Compound & Space group & System & Functional & Electron band mass [m₀] \\
\hline
YSc$_{3}$InN$_{5}$ & Imm2 & - & PBEsol & 0.29 \\
BaSrHfTiO6 & Pmmm & - & PBEsol+U & 0.65 \\
InSbSe$_{3}$ & R3m & - & LDA & 0.22 \\
monoclinic indium monoselenide & - & two-dimensional crystal, 1-layer slab & LDA & 0.31 \\